Computed values

According to RPBE at r²SCAN's lattice, the magnesium-sulfur pair (Mg_Hf–S_O) in monoclinic HfO2 (charge +2, at a 3-fold site of O, C1 symmetry, local vibrational mode: the 2nd highest of 2, mainly a stretch of O-S) (remark: its lab check passed, but had no case like this; may lie within the host's longitudinal optical band) has a harmonic vibrational frequency of 808 1/cm.
According to PBEsol, the band of the bend of OH bonded to Ga and In (mixed with the Si-O stretch of O bonded to Ga and Si; one mode per cell) at the reacting site after the step O-H* + O-SiH3* → (O)2SiH2* + H2 (earlier: SiH3(NiPr2) binds at O-H and loses NiPr2 as HNiPr2) on amorphous InGaZnO4 surface carrying 6.9 × 10¹⁴ OH/cm² (slab model with a cell area of 1.2 nm²) (remark: such values missed their lab check in r2SCAN+rVV10; one small patch, and a learned potential made the glass; the product may have lower forms) has a harmonic frequency of 927 1/cm.
At the rev-vdW-DF2 level, the band of the antisymmetric deformation of CH3 bonded to C (4 modes per cell) at the reacting site after the step O-H* + Hf(MeCp)2Me(OMe) → O-Hf(MeCp)2Me* + MeOH on SiO2(101) (α-cristobalite, 4.9 single silanols/nm²) (slab model with a cell area of 1.6 nm²) (remark: such values missed their lab check in r2SCAN+rVV10; the product may have lower forms) shows a harmonic band position averaged over modes with intensities as weights of 1446 1/cm.
According to r2SCAN, the aluminum-nitrogen pair (Al_Ge–N_O) in alpha-quartz GeO2 in P3121 (charge +1, C1 symmetry, local vibrational mode: the 2nd highest of 5 found about its light atoms, in a phonon gap) (remark: its lab check passed, but had no case like this) has a harmonic vibrational frequency of 701 1/cm and a ν̃_harm (¹⁴N → ¹⁵N at the defect's N) of 683 1/cm.
At the RPBE at r²SCAN's lattice level, Ca on Al's site next to interstitial H in wurtzite AlN in P63mc (charge 0, Cs symmetry, local vibrational mode: the 2nd highest of 3, a bend or wag of H across its bond to N) shows a harmonic vibrational frequency of 1028 1/cm.
At the r²SCAN+rVV10 level, the band of the Si-H stretch of SiH bonded to two Cl and N (one mode per cell) at the reacting site after the step N-H* + SiHCl3 → N-SiHCl2* + HCl on β-Si3N4(0001) surface terminated with 6.0 NH2 and 6.0 NH per nm² (slab model with a cell area of 1.5 nm²) (remark: such values missed their lab check in r2SCAN+rVV10; the product may have lower forms) shows a harmonic frequency of 2272 1/cm, an anharmonic frequency (Morse estimate) of 2195 1/cm and a harmonic vibrational frequency upon H-to-D isotopic substitution of 1635 1/cm.
At the PBEsol level, the band of the Si-Ge stretch of GeH3 bonded to Si (mixed with the motion of the slab's own bonds; one mode per cell) at the reacting site after the step GeH4(g) → GeH3* + H* (at the two atoms of one dimer (bare Si and bare Si)) on bare silicon (001) surface with a 2×1 reconstruction (slab model with a cell area of 2.4 nm²) (remark: the product may have lower forms) shows a harmonic frequency of 406 1/cm.
At the RPBE at r²SCAN's lattice level, the boron-oxygen pair (B_Si–O_i) in 4H-SiC (4H polytype, charge -1, Cs symmetry, local vibrational mode: the 2nd highest of 5, mostly of atoms other than the defect's B and O) (remark: may lie within the host's longitudinal optical band) shows a harmonic vibrational frequency of 981 1/cm.
According to r²SCAN+rVV10, the band of the bend of OH bonded to Hf and two Zr (the lower in wavenumber of 2 such; one mode per cell) at the reacting site after the step O-H* + O-HfCl3* → (O)2HfCl2* + HCl (earlier: HfCl4 binds at O-H and loses Cl as HCl) on hydroxylated monoclinic ZrO2(-111) slab carrying 4.5 bridging OH groups per square nanometer (slab model with a cell area of 1.3 nm²) (remark: such values missed their lab check in r2SCAN+rVV10; the product may have lower forms) has a harmonic frequency of 590 1/cm and a harmonic vibrational frequency upon H-to-D isotopic substitution of 476 1/cm.
According to r2SCAN, N on S's site next to W on Mo's site in 2H-MoS2 in P63/mmc (2H polytype, at the measured lattice, charge -1, Cs symmetry, local vibrational mode: the 4th highest of 4, mostly of atoms other than the defect's N, in a phonon gap) (remark: its lab check passed, but had no case like this) has a harmonic vibrational frequency of 248 1/cm.
According to RPBE at r²SCAN's lattice, Be on Ga's site in wurtzite GaN in P63mc (charge -1, C3v symmetry, local vibrational mode: the highest of 2, 2-fold degenerate, in a phonon gap) (remark: its lab check passed, but had no case like this) has a harmonic vibrational frequency of 466 1/cm.
At the HSE06 at r²SCAN's lattice level, the strontium-hydrogen pair (Sr_La–H_i) in hexagonal La2O3 (charge 0, C1 symmetry, local vibrational mode: the 2nd highest of 3, a bend or wag of H across its bond to O) shows a harmonic vibrational frequency of 1116 1/cm.
According to PBEsol, the band of the antisymmetric C-H stretch of CH3 bonded to N (the higher in wavenumber of 2 such; 2 modes per cell) at the reacting site after the step SiMe3(NMe2) → SiMe3* + NMe2* on bare β-Ga2O3(010) (1.4 nm² cell) (remark: such values missed their lab check in r2SCAN+rVV10; the product may have lower forms) has a harmonic band position averaged over modes with intensities as weights of 3032 1/cm.
At the r²SCAN+rVV10 level, the band of the umbrella of CH3 bonded to Pt (2 modes per cell) at the reacting site after the step Pt(MeCp)Me3 → Pt(MeCp)Me2* + Me* on Ru(0001), with a quarter layer of O in hcp hollows (2×2) (slab model with a cell area of 1.0 nm²) (remark: such values missed their lab check in r2SCAN+rVV10; the product may have lower forms) shows a harmonic band position averaged over modes with intensities as weights of 1233 1/cm and a harmonic vibrational frequency upon H-to-D isotopic substitution of 938 1/cm.
According to PBEsol, the arsenic-sulfur pair (As_Ge–S_Ge) in Ge (at the measured lattice, charge +1, C3v symmetry, local vibrational mode: the only one, 2-fold degenerate) has a harmonic vibrational frequency (64-site supercell, single k-point) of 286 1/cm.
According to rev-vdW-DF2, the band of the Al-C stretch of CH3 bonded to Al (mixed with the rock of CH3 bonded to Al; one mode per cell) at the reacting site before the step Cl* + AlMe2* → AlMe2Cl (earlier: AlMe2Cl monomer dissociates at its bond to Cl) on clean Ir(111) (slab model with a cell area of 1.0 nm²) (remark: such values missed their lab check in r2SCAN+rVV10) has a harmonic frequency of 667 1/cm.
At the r2SCAN level, the tin-carbon pair (Sn_C–C_i) in diamond (C) (charge -1, Cs symmetry, local vibrational mode: the 4th highest of 5 found about its light atoms, mostly of atoms other than the defect's C) (remark: the defect has a further local mode, which wasn't calculated) shows a harmonic vibrational frequency of 1481 1/cm.
At the PBEsol at r²SCAN's lattice level, the boron-vacancy pair (B_Mg–v_O) in MgO (charge +2, Cs symmetry, local vibrational mode: the 2nd highest of 4) (remark: its lab check passed, but had no case like this) shows a harmonic vibrational frequency of 1122 1/cm.
At the PBEsol level, the band of the wag of H bonded to Mo and Si (one mode per cell) at the reacting site before the step SiH3* → SiH2* + H* (earlier: SiH4 dissociates at its bond to H) on clean Mo(110) (slab model with a cell area of 1.1 nm²) (remark: such values missed their lab check in r2SCAN+rVV10) shows a harmonic frequency of 263 1/cm.
At the r2SCAN level, the phosphorus-vacancy pair (P_Te–v_Te) in ZnTe (charge +1, Cs symmetry, local vibrational mode: the 4th highest of 4, mostly of atoms other than the defect's P) shows a harmonic vibrational frequency of 218 1/cm.